Simulation summary

When Mn2SeBr2 [R-3m] is calculated with r2SCAN+rVV10, the me* (∥ ab) is 0.93 mₑ.
When K6MnTe4 [P63mc] is calculated with r2SCAN+rVV10, the me* (∥ ab) is 0.40 mₑ and the electron effective mass along [001] is 0.51 mₑ.
When triclinic HfZr₃O₈ [No. 1] is calculated with r2SCAN meta-GGA, the effective mass of electrons at an angle of 14° to the crystallographic b axis is 2.1 mₑ, the effective mass mn* for electrons 44° away from the a axis is 3.2 mₑ and the mn* at 46° to the bc-plane normal is 4.2 mₑ.
When monoclinic CsKBeBr₄ [No. 11] is calculated with r2SCAN+rVV10, the me* (16° from [101]) is 0.34 mₑ, the me* (7° from [101̄]) is 0.35 mₑ and the electron effective mass along [010] is 0.36 mₑ.
We ran r2SCAN+rVV10 on C18H13BrS [P-1] and found that its me* (21° from [101̄]) is 6.3 mₑ and its me* (2° from [101]) is 10 mₑ.
We ran r2SCAN+rVV10 on orthorhombic RbPdPaS₃ [No. 63] and found that its a-axis electron effective mass is 3.7 mₑ.
We ran r2SCAN meta-GGA on monoclinic CoInTiSe₃ [No. 11] and found that its electron effective mass along [010] is 1.1 mₑ, its electron effective mass at 11° from the normal to the ab plane is 2.4 mₑ and its effective mass mn* for electrons 11° away from the a axis is 5.1 mₑ.
We ran r2SCAN+rVV10 on triclinic Zn₂InF₈ [No. 2] and found that its me* (5° from [111]) is 2.0 mₑ, its effective mass of electrons at an angle of 15° to the crystallographic b axis is 18 mₑ and its effective mass mn* for electrons 19° away from the a axis is 44 mₑ.